- hexagonal Ta-V compound TaV (space group P6₃/mmc, no. 194): r2SCAN meta-GGA volume 16 Å^3/atom
- perovskite CeO₃Sr: HSE06 hybrid DFT volume 16 Å^3/atom
- monoclinic CrTiSe₄ (chromium titanium selenide) (space group P2/m, no. 10): r2SCAN meta-GGA volume 22 Å^3/atom
- monoclinic CsHf₂Cl₉ (cesium hafnium chloride) (space group P2/c, no. 13): r2SCAN+rVV10 volume 28 Å^3/atom